LuZrO3Cl (P4/nmm) / optB86b-vdW / crystal density 6.93 g/cm3 / decomposition energy ΔEd (compound minus competing phases) 61 meV/atom
YPdGe (Imm2) / PBEsol, at 300 K with vibrations / finite-temperature volume V at 300 K (DFT-PBEsol, vibrations included) 19.12 A^3/atom
RuLa3I3 (P21/m, #11) / HSE06+D3 / formation energy per atom -1.24 eV per atom
TaO4Cl (P21/m, #11) / r2SCAN+rVV10 (remark: without LO-TO splitting) / ω_max(Γ) 942 cm-1
Ba3SrSn3Si (Cm) / GGA-PBEsol / formation energy per atom -0.65 eV per atom
In5Hg6 (P4/mmm, #123) / PBEsol with the coupling to phonons / Sommerfeld coefficient 32.55 mJ/(mol K²)
Hf5H3 (R-3m, #166) / GGA-PBEsol / crystal density 12.94 g/cm3 / N(EF) 0.47 per eV per atom
Sc3Mo2Sn3Si (P63/mcm) / a learned potential, quasi-harmonic to first order, on a structure that the potential relaxed and DFT didn't / coefficient of linear thermal expansion parallel to c at 300 K (machine learning force field) 10.1 ×10⁻⁶ K⁻¹